DFT results

crystal & space group & case & functional & surface energy [J/m²] & experiment \\
\hline
zinc-blende MgSe & - & (110) surface, 12.6 Å thick film & rSCAN & 0.53 & - \\
TiO2(B) & C2/m, monoclinic & (100) surface, 5.8 Å thick film & DFT-LDA & 0.64 & TiO2 (rutile, P42/mnm): mean surface energy 2.2 J/m² (calorimetry) \\